{"formula": "O₃VZn (100) surface", "sg": "Pnma, orthorhombic", "case": "film thickness 5.1 Å", "xc": "PBEsol+DMFT", "max. long-lived d moment (PM state) [Bohr magnetons]": 0.958, "largest instantaneous d-shell magnetic moment [Bohr magnetons]": 1.566}
{"formula": "Fe₃NiZr₂", "sg": "P6₃/mmc, hexagonal", "xc": "PBEsol+DMFT", "max. long-lived d moment (PM state) [Bohr magnetons]": 0.834, "largest instantaneous d-shell magnetic moment [Bohr magnetons]": 1.956}
{"formula": "CrHf₂Rh", "sg": "P4/mmm, tetragonal", "case": "V_Hf× defect, 32-atom supercell", "xc": "PBEsol+DMFT", "max. long-lived d moment (PM state) [Bohr magnetons]": 2.026, "largest instantaneous d-shell magnetic moment [Bohr magnetons]": 2.731}
{"formula": "MoSb₂Y₆", "sg": "P-62m, hexagonal", "xc": "PBEsol+DMFT", "max. long-lived d moment (PM state) [Bohr magnetons]": 0.066, "largest instantaneous d-shell magnetic moment [Bohr magnetons]": 1.827, "mass enhancement factor": 1.012}
{"formula": "Ca₂MgO₆Ru", "sg": "C2/m, monoclinic", "case": "Li_Mg defect, 1 out of 4", "xc": "PBEsol+DMFT", "max. long-lived d moment (PM state) [Bohr magnetons]": 1.075, "largest instantaneous d-shell magnetic moment [Bohr magnetons]": 1.941}
{"formula": "CoF₆Pt", "sg": "R-3, rhombohedral", "case": "Cr_Co defect, 1 out of 4", "xc": "PBEsol+DMFT", "max. long-lived d moment (PM state) [Bohr magnetons]": 2.967, "largest instantaneous d-shell magnetic moment [Bohr magnetons]": 3.069}
{"formula": "NiPt₃ (110) surface", "sg": "Pmmm, orthorhombic", "case": "film thickness 8.8 Å", "xc": "PBEsol+DMFT", "max. long-lived d moment (PM state) [Bohr magnetons]": 0.583, "largest instantaneous d-shell magnetic moment [Bohr magnetons]": 1.072, "mass enhancement factor": 1.502}
{"formula": "Nb2Sn", "sg": "I4/mmm", "xc": "PBEsol+DMFT", "max. long-lived d moment (PM state) [Bohr magnetons]": 0.078, "largest instantaneous d-shell magnetic moment [Bohr magnetons]": 1.745, "mass enhancement factor": 1.114}
{"formula": "phi-AgIn₂", "case": "Cr_In defect, 1 out of 16", "xc": "PBEsol+DMFT", "max. long-lived d moment (PM state) [Bohr magnetons]": 4.599, "largest instantaneous d-shell magnetic moment [Bohr magnetons]": 4.648}
{"formula": "Cr₃GaMn₂S₈", "sg": "R-3m, rhombohedral", "case": "Cu_Mn defect, 1 out of 4", "xc": "PBEsol+DMFT", "max. long-lived d moment (PM state) [Bohr magnetons]": 4.675, "largest instantaneous d-shell magnetic moment [Bohr magnetons]": 4.713}
{"formula": "Co₇Fe₈Re", "sg": "Fd-3m, cubic", "case": "long dopant–dopant distance", "xc": "PBEsol+DMFT", "max. long-lived d moment (PM state) [Bohr magnetons]": 2.398, "largest instantaneous d-shell magnetic moment [Bohr magnetons]": 2.678}
{"formula": "Mn₇N₂Pd", "sg": "P4/mmm, tetragonal", "xc": "PBEsol+DMFT", "max. long-lived d moment (PM state) [Bohr magnetons]": 3.911, "largest instantaneous d-shell magnetic moment [Bohr magnetons]": 3.993}
{"formula": "monazite-type LaO₄V", "case": "P_O defect (site 2 of 4), 1 out of 16", "xc": "PBEsol+DMFT", "max. long-lived d moment (PM state) [Bohr magnetons]": 0.876, "largest instantaneous d-shell magnetic moment [Bohr magnetons]": 1.689}
{"formula": "ordered NiZr₀.₈₇₅Ti₀.₁₂₅", "sg": "I4/mmm, tetragonal", "xc": "PBEsol+DMFT", "max. long-lived d moment (PM state) [Bohr magnetons]": 1.191, "largest instantaneous d-shell magnetic moment [Bohr magnetons]": 1.905}
{"formula": "C₅Cr₂Ti₂W", "sg": "R-3m, rhombohedral", "case": "Bi_W defect, 1 out of 4", "xc": "PBEsol+DMFT", "max. long-lived d moment (PM state) [Bohr magnetons]": 0.954, "largest instantaneous d-shell magnetic moment [Bohr magnetons]": 2.117}
{"formula": "CoMoP₂", "sg": "P6₃/mmc, hexagonal", "xc": "PBEsol+DMFT", "max. long-lived d moment (PM state) [Bohr magnetons]": 0.077, "largest instantaneous d-shell magnetic moment [Bohr magnetons]": 1.726}